Simulation summary

## Ru(0001) (clean surface), reaction Hf(NMe2)4 → C8H23HfN4* + H* (by C-H scission; Hf(NMe2)4 = tetrakis(dimethylamido)hafnium) at a full inhibitor layer of trimethoxy(propyl)silane (bound by Si(nPr)(OMe)3 → SiC6H15O3* + ½ H2; 1.9 per nm²), less one molecule per cell,, lateral cell area: 1.57 nm²
r2SCAN+rVV10 results
remark: an unconfirmed saddle
Bader charge of the reacting Ru atom at the transition state: 0.07 e
Bader charge of the reacting C atom at the transition state: 0.23 e
Bader charge of the reacting H atom at the transition state: -0.02 e